DFT results

Mobile electrons in Rb$_2$PbSe$_2$O$_8$ (R$\bar{3}$m) was studied in r2SCAN+SOC, where its Seebeck coefficient at 900 K (doping 1e+18 per cm³) equals -666 μV/K, its Seebeck coefficient at 900 K (doping 1e+19 per cm³) equals -468 μV/K, its Seebeck coefficient at 900 K (doping 1e+20 per cm³) equals -275 μV/K and its Seebeck coefficient at 900 K (doping 1e+21 per cm³) equals -106 μV/K. Within HSE06+SOC, mobile electrons in MgAg$_2$CaF$_6$ (P2$_1$/c) is found to have a Seebeck coefficient at 900 K (doping 1e+18 per cm³) of -553 μV/K, a Seebeck coefficient at 900 K (doping 1e+19 per cm³) of -356 μV/K and a Seebeck coefficient at 900 K (doping 1e+20 per cm³) of -170 μV/K.